First-principles data

formula  symmetry  case  theory  result
MgZn2O3  I-4m2  -1.2% isotropic strain within the (001) plane  SevenNet-l3i5 (machine-learned potential)  energy relative to the unstrained structure 1.126 meV per atom; ⟨σ_∥⟩ (tension positive) -1.234 GPa
Bi3SbSe3Te3  R3m  +3% shear strain between [11-20] and [1-100]  PBE+D3(BJ)  energy relative to the unstrained structure 2.585 meV per atom; shear stress 0.910 GPa
Si2GeO6  C2  -2% isotropic strain within the (001) plane  CHGNet 0.3.0 (machine-learned potential)  energy relative to the unstrained structure 2.201 meV per atom; ⟨σ_∥⟩ (tension positive) -1.298 GPa
tritungsten carbide (W3C)  Pnma  -1.6% isotropic strain within the (010) plane  MACE-MPA-0 (machine-learned potential)  energy relative to the unstrained structure 8.435 meV per atom; ⟨σ_∥⟩ (tension positive) -6.032 GPa
Ga4ScAlN6  Cm  uniaxial [001] strain of -1.2%  r²SCAN+D3(BJ)-ATM  energy relative to the unstrained structure 1.251 meV per atom; σ (uniaxial, tension positive) -2.796 GPa
HfZrNi2Si4  Pm  -3% biaxial strain in the (001) plane  PET-OMat-S (machine-learned potential)  energy relative to the unstrained structure 14.85 meV per atom; ⟨σ_∥⟩ (tension positive) -5.884 GPa
tetragonal bismuth oxybromide  -  uniaxial [100] strain of +0.75%  MACE-MPA-0+D3(BJ) (machine-learned potential)  energy relative to the unstrained structure 0.323 meV per atom; σ (uniaxial, tension positive) 0.667 GPa
CrPAs  C2/m  +3% shear strain between [010] and [001]  SevenNet-l3i5 (machine-learned potential)  energy relative to the unstrained structure 2.211 meV per atom; shear stress 1.662 GPa
Sn2GeSi3N8  Pm  +2.25% [010]/[100] shear strain  PBE  energy relative to the unstrained structure 0.937 meV per atom; shear stress 1.040 GPa
Sn2GeSiO8  I-4  +0.8% biaxial strain in the (110) plane  PBEsol  energy relative to the unstrained structure 0.815 meV per atom; ⟨σ_∥⟩ (tension positive) 1.890 GPa
InAl2P3  P3m1  uniaxial [1-100] strain of +2%  MACE-MPA-0 (machine-learned potential)  energy relative to the unstrained structure 2.996 meV per atom; σ (uniaxial, tension positive) 2.143 GPa
LiZr2S4  C2/m  -2.4% isotropic strain within the (100) plane  PET-OMat-S (machine-learned potential)  energy relative to the unstrained structure 11.98 meV per atom; ⟨σ_∥⟩ (tension positive) -3.991 GPa
Cd4S3Se  Amm2  uniaxial [010] strain of +3%  Stillinger-Weber (force field)  energy relative to the unstrained structure 6.586 meV per atom; σ (uniaxial, tension positive) 2.751 GPa
KMgSb  P4/nmm  -1.5% isotropic strain within the (110) plane  LDA  energy relative to the unstrained structure 2.732 meV per atom; ⟨σ_∥⟩ (tension positive) -0.975 GPa
MoWTe4  -  sheet, -0.75% biaxial strain in its plane  PET-MAD-S 1.6 (machine-learned potential)  energy relative to the unstrained structure 1.219 meV per atom; average in-plane stress (tensile positive) -0.709 N/m
HfWN2  P-3m1  +0.5% isotropic strain within the (10-10) plane  SevenNet-l3i5 (machine-learned potential)  energy relative to the unstrained structure 0.935 meV per atom; ⟨σ_∥⟩ (tension positive) 2.655 GPa
BaCaTi2O6  P4/mmm  +4.5% biaxial strain in the (110) plane  r2SCAN  energy relative to the unstrained structure 51.45 meV per atom; ⟨σ_∥⟩ (tension positive) 14.33 GPa
Pt2Pd2GeSi3  Pm  +1% isotropic strain within the (001) plane  PET-OMAD-S (machine-learned potential)  energy relative to the unstrained structure 1.970 meV per atom; ⟨σ_∥⟩ (tension positive) 2.143 GPa
InS  -  sheet, +2.4% uniaxial strain along a shortest lattice vector  AM05  energy relative to the unstrained structure 1.930 meV per atom; uniaxial stress as force per unit width (positive for tension) 1.276 N/m
K2MnS2  Ibam  -0.8% uniaxial strain along [100]  MACE-MPA-0+D3(BJ) (machine-learned potential)  energy relative to the unstrained structure 0.104 meV per atom; σ (uniaxial, tension positive) -0.159 GPa
Li2TaNbO6  R3  under biaxial strain of +4.5% in the (0001) plane, other dimensions fixed  PET-OMAD-S (machine-learned potential)  energy relative to the unstrained structure 42.03 meV per atom; ⟨σ_∥⟩ (tension positive) 12.34 GPa
PbGeP2  P3m1  -1.2% biaxial strain in the (0001) plane  r²SCAN+D3(BJ)  energy relative to the unstrained structure 3.433 meV per atom; ⟨σ_∥⟩ (tension positive) -1.608 GPa
Sc3Ta3Cd2  P-4m2  under biaxial strain of +2% in the (100) plane, other dimensions fixed  PET-OMat-S (machine-learned potential)  energy relative to the unstrained structure 9.084 meV per atom; ⟨σ_∥⟩ (tension positive) 3.467 GPa
lithium calcium silicate (Li2CaSiO4)  P3121  uniaxial ε_[0001] = +2.4%, ε_⊥ = 0  PET-OMat-S (machine-learned potential)  energy relative to the unstrained structure 3.689 meV per atom; σ (uniaxial, tension positive) 4.374 GPa
SmS  Fm-3m  +2% uniaxial strain along [110]  PET-OMat-S (machine-learned potential)  energy relative to the unstrained structure 0.789 meV per atom; σ (uniaxial, tension positive) 0.700 GPa
Rh2O3(II)-type indium oxide  -  +4.5% [010]/[100] shear strain  PBE  energy relative to the unstrained structure 5.856 meV per atom; shear stress 3.244 GPa
zinc-blende cadmium telluride  -  uniaxial ε_[001] = +1%, ε_⊥ = 0  PBE  energy relative to the unstrained structure 0.543 meV per atom; σ (uniaxial, tension positive) 0.458 GPa
CuAu-ordered GaAlN2  P-4m2  +1% biaxial strain in the (001) plane  PBE  energy relative to the unstrained structure 1.724 meV per atom; ⟨σ_∥⟩ (tension positive) 2.520 GPa
V2MnCoAs2  R3m  -4.5% biaxial strain in the (11-20) plane  PBE+U  energy relative to the unstrained structure 64.32 meV per atom; ⟨σ_∥⟩ (tension positive) -17.53 GPa
PtNi3Al4  P4/mmm  under biaxial strain of +2.4% in the (001) plane, other dimensions fixed  MACE-MPA-0 (machine-learned potential)  energy relative to the unstrained structure 15.36 meV per atom; ⟨σ_∥⟩ (tension positive) 7.548 GPa
Cd3BeS3Se  R3m  +4.5% [1-100]/[11-20] shear strain  r2SCAN  energy relative to the unstrained structure 3.802 meV per atom; shear stress 1.174 GPa
SnGeO4  Cmmm  uniaxial [100] strain of +1.5%  LDA  energy relative to the unstrained structure 2.695 meV per atom; σ (uniaxial, tension positive) 5.410 GPa